formula	symmetry	system	functional	remark	result	observed
monoclinic aluminium niobate	-	(001) in-plane biaxial strain of -2%	revPBE0	-	calculated energy gap 5.96 eV	-
cubic Al2F6MoNa	No. 225	fixed NaMoTl2F6 cell	r2SCAN	-	minimum optical phonon frequency ω_min at the Γ point (imaginary modes negative) -135.9 cm-1	-
rhombohedral Ge2NiPtSi2	No. 166	uniaxially strained by -1.2% along [0001]	r2SCAN+SOC	-	calculated energy gap 0.00 eV	-
tetragonal diindium pentatelluride	No. 87	-	PBEsol	-	minimum optical phonon frequency ω_min at the Γ point (imaginary modes negative) 39.38 cm-1	-
Pt2CuAl	I4/mmm	-	HISS	without LO-TO splitting	ω_max(Γ) 279 cm-1	-
monoclinic MoNbSi4	No. 12	pressurized to 3 GPa	r2SCAN	-	mean atomic volume 13.8 A^3/atom	-
monoclinic MgPb2Sn3Te6	No. 12	-	PET-OMat-S (machine-learned potential)	-	mean atomic volume 32.9 A^3/atom	-
tetragonal Ga3In2P5	No. 119	fixed In2Ga3As5 cell	HSE06	-	calculated energy gap 1.17 eV	Ga0.6In0.4P (alloy, F-43m): optical gap 1.85 eV (continuous film 3-3.5 nm thick on GaP(111), ion-implanted and annealed, light absorption edge extrapolation)
Li2BaTiO4	I-42m	+1.5% uniaxial strain along [001]	r2SCAN	-	average transverse strain -0.359 %	-
tetragonal NbSc2Zn	No. 123	-	r2SCAN	-	lattice parameter along the a axis 3.127 Å; cell parameter along the c axis 7.984 Å; density 5.281 g/cm3; average nearest-neighbor distance ⟨dNN⟩ 2.935 Å; minimum distance from Sc to its nearest neighbors 2.889 Å; maximum first-shell Sc–neighbour separation r_max 3.127 Å	-
Hf2NbZn	P4/mmm	-	PET-OMAD-S (machine-learned potential)	-	formation energy per atom -0.10 eV/atom	-
chalcopyrite ZnGeAs2	I-42d	-	PET-OMat-S (machine-learned potential)	-	formation energy per atom -0.15 eV/atom	formation enthalpy -73.2 kJ/mol